Computed values

Crystal; Symmetry; Functional; Computed electronic band gap [eV]
RbSnI3; P213; r2SCAN+rVV10; 2.48